Computed values

We ran r²SCAN on Ni5Si2B (space group I4/mcm) and found that its dω/dP of the highest-frequency Γ-point mode is 3.06 cm⁻¹ per GPa, its Grüneisen parameter γ of the highest Γ-point mode is 1.23, its pressure derivative of the highest Raman-active phonon frequency is 4.53 cm⁻¹ per GPa, its minimum Grüneisen parameter of zone-center modes above 50 cm⁻¹ is 0.82, its bulk modulus under hydrostatic pressure is 217 GPa and its frequency of the highest optical mode at q = 0 neglecting LO–TO splitting is 541 cm⁻¹.